Calculated properties

DFT (LDA) gives an Au-on-Cu substitution in Ag2CuSnSe4 (space group I-4) (1 out of 4) a D(E) averaged from about 0.4 eV below to about 0.4 eV above EF of 0.526 states/eV per atom.
rev-vdW-DF2 gives Ta2W3C5 (space group Cm) a D(E) averaged from about 0.4 eV below to about 0.4 eV above EF of 0.503 states/eV per atom.
DFT (r2SCAN) gives neutral H at an interstitial site in La5Pb3S (space group P63/mcm) (supercell of 36 atoms) a D(E) averaged from about 0.4 eV below to about 0.4 eV above EF of 0.587 states/eV per atom.
vdW-DF-cx gives neutral H at an interstitial site in YScNb2Ge2 (space group P4mm) (supercell of 24 atoms) a D(E) averaged from about 0.4 eV below to about 0.4 eV above EF of 0.693 states/eV per atom.
vdW-DF3-opt2 predicts that Si substituting for C (next to 6 Ti) in Ti3TaGa2C2 (space group P3m1) (1 in 8) has a D(E) averaged from about 0.4 eV below to about 0.4 eV above EF of 0.401 states/eV per atom.
DFT (PBEsol) gives a neutral H interstitial in Sc2AgGa2 (space group P4/mbm) (30-atom cell) a D(E) averaged from about 0.4 eV below to about 0.4 eV above EF of 0.580 states/eV per atom.
DFT (PBEsol) gives Si substituting for Ge in CuGeAsS (space group R3m) (1 in 13) a D(E) averaged from about 0.4 eV below to about 0.4 eV above EF of 0.118 states/eV per atom.
DFT (r2SCAN) gives a neutral O interstitial in Sn2Ge3 (space group Cm) (30-atom cell) a D(E) averaged from about 0.4 eV below to about 0.4 eV above EF of 0.071 states/eV per atom.
DFT (LDA) gives a Hg-on-Al substitution in MgZnGaAl2 (space group I4mm) (1 out of 10) a D(E) averaged from about 0.4 eV below to about 0.4 eV above EF of 0.242 states/eV per atom.
AM05 predicts that an Ag-on-Ni substitution (site 4 of 5) in CoPd2Ni5 (space group R3m) (dopant: Ag, 20%) has a D(E) averaged from about 0.4 eV below to about 0.4 eV above EF of 1.324 states/eV per atom, a spin polarization near the Fermi level of -61.61 %, a total spin magnetic moment of the cell of 4.736 μB and a highest spin moment of any atom of 1.794 μB.
DFT (r2SCAN) gives LaY5Sb6 (space group C2/m) a D(E) averaged from about 0.4 eV below to about 0.4 eV above EF of 0.122 states/eV per atom.
DFT (LDA) predicts that a Pt-on-Ag substitution (site 2 of 8) in Ag8CuIn5 (space group P3m1) (dopant: Pt, 12.5%) has a D(E) averaged from about 0.4 eV below to about 0.4 eV above EF of 0.350 states/eV per atom.
hybrid DFT (HSE06) predicts that a Ta-on-Zr substitution in HfZrSbAs (space group P63mc) (1 out of 8) has a D(E) averaged from about 0.4 eV below to about 0.4 eV above EF of 0.231 states/eV per atom.
optB88-vdW gives Ta3Mo5 (space group Im-3m) a D(E) averaged from about 0.4 eV below to about 0.4 eV above EF of 0.575 states/eV per atom.
r²SCAN+SOC predicts that a neutral Zr antisite on the Ta site (site 1 of 3) in ZrTa5Mo6 (space group C2/m) (supercell of 24 atoms) has a D(E) averaged from about 0.4 eV below to about 0.4 eV above EF of 0.967 states/eV per atom.
DFT (r2SCAN) predicts that an Au-on-Ir substitution in Mg3Ir2Cu (space group C2/m) (1 out of 8) has a D(E) averaged from about 0.4 eV below to about 0.4 eV above EF of 0.270 states/eV per atom.